Computed values

Compound & Symmetry & System & Method & Remark & Stored energy of the relaxed damage [eV] \\
\hline
GaAs & F-43m & recoiling As atom, bonded to 4 Ga, 144-atom cell at 0 K, kicked about 3° off [100], 52° from pointing at a bonded neighbour, on a line that passes 1.9 Å from the Ga atom 4.3 Å ahead, one trajectory after a recoil of 13.1 eV & PBEsol on r²SCAN geometries & not checked against measurements & 6.65 \\
CSi & P6_3mc & Si PKA, 4H polytype, on one of the polytype's inequivalent sites, bonded to 4 C, 192-atom cell at 0 K, kicked along [-0.2 -0.8 1 0.35], 54° from pointing at a bonded neighbour, on a line that passes 0.7 Å from the Si atom 4.3 Å ahead, one trajectory after a recoil of 67.5 eV & PBEsol on r²SCAN geometries & not checked against measurements & 15.90 \\
MgO & Fm-3m & Mg PKA, bonded to 6 O, 184-atom cell at 0 K, kicked along [-0.1 0.11 -1], 8° from pointing at a bonded neighbour, on a line that passes 0.3 Å from the O atom 2.1 Å ahead, one trajectory after a recoil of 97.2 eV & r²SCAN & not checked against measurements & 10.05 \\
Al2O3 & - & recoiling Al atom, corundum structure, bonded to 6 O, 190-atom cell at 0 K, kicked along [1 -0.1 -0.9 0.02], 42° from pointing at a bonded neighbour, on a line that passes 0.5 Å from the Al atom 2.8 Å ahead, one trajectory after a recoil of 88.7 eV & r²SCAN & not checked against measurements & 7.36 \\